First-principles data

Crystal	Space group	System	Method	Remark	Result
O6TeW	I4/m	-	PBE	-	ρ_calc 6.264 g/cm³; mean nearest-neighbour distance 1.911 angstrom; lattice parameter a 5.317 angstrom; unit cell dimension c 7.642 angstrom; Te-site bond length averaged over the 5 nearest neighbours 1.917 angstrom
LaNaO6Zr2	Pmma	Pmma ordered phase, 33% dissimilar pairs	SevenNet-0+D3(BJ) (machine-learned potential)	-	heat of formation -3.25 eV/atom
ZnSnO3	R3m	+1.2% biaxial strain in the (0001) plane	LDA	-	elastic strain energy 2.073 meV atom⁻¹; mean in-plane normal stress in the tension-positive convention 2.591 GPa
HfSe8Sn2Zr	-	2D sheet, uniaxially strained by -2.4% along a shortest lattice vector	optB88-vdW	doubtful	elastic strain energy 4.168 meV atom⁻¹
Fe4Pd	I4/mmm	-	EAM (force field)	-	incompressibility 173 GPa
NaSn2	I4/mmm	-	PBE+D3(BJ)	-	calculated E_gap 0.00 eV
AgCuIn	P3m1	-	r²SCAN+rVV10	-	density of electronic states g(E) within roughly 0.2 eV on either side of the Fermi level 0.255 states/eV per atom; average vF 11.52 10⁵ m/s
Co3MgNi3Sn6	Cmm2	+1.6% biaxial strain in (001), no Poisson relaxation	PBEsol	-	calculated E_gap 0.00 eV